Calculated properties

At the r²SCAN level, high-Σ asymmetric grain boundary in fcc Rh (Σ75, 52.2°, planes (3 -4 0)/(2 -11 10)) with interstitial O (MLFF-screened site, rank 1 out of 164 counting from the most stable, areal solute concentration 0.92 atoms/nm²) shows a nearest-neighbor O-Rh distance (shortest) of 1.99 Å, a Bader charge of the O solute of -0.87 e and a V_Vor of solute O of 11.7 Å³.